PET-OMAD-S (machine-learned potential) run on NaBaAgSnTe2S2 in C2 finished: ΔHf = -0.81 eV per atom
PET-MAD-S 1.6 (machine-learned potential) run on Cs3Rb3H3BrCl2 in Cm finished: ΔHf = -1.21 eV per atom
PET-OMAD-S (machine-learned potential) run on K2AuBr2Cl2 in Cmmm, biaxially strained by -0.5% in the (001) plane finished: lowest optical phonon frequency at Γ (imaginary shown as negative) = 48.20 cm-1
LDA run on Cs2SeI4 in I4/mmm finished: volume per atom = 45.5 Å3/atom